DFT results

Compound  Space group  Case  Functional  Result
ThNi2P2  P4/nmm  -  DFT (PBEsol)  energy of formation -1.12 eV/atom
ScIn₂AlO₆  R3  neutral indium-on-aluminum antisite (In(Al)), 40-atom supercell, elemental reference states  MACE-MPA-0 (machine-learned potential)  defect formation energy 3.94 eV